Compound  Case  Functional  Remark  d(Si_ads–Co_surf), shortest [Å]  Minimum Si(ads)-Si(surf) bond distance [Å]  Carbon–hydrogen bond length in the adsorbate [Å]  Carbon–silicon bond length in the adsorbate [Å]  Silicon–hydrogen bond length in the adsorbate [Å]
SiH2CH3 adsorbed on Si-terminated CoSi2(111) precovered with 2.7 Me-amd per nm²  1.49 nm² cell, Me-amd: N,N'-dimethylacetamidinate  rev-vdW-DF2  an adsorbed state may be short-lived; the layer has a lower arrangement that the search missed  2.32  2.79  1.10  1.92  1.52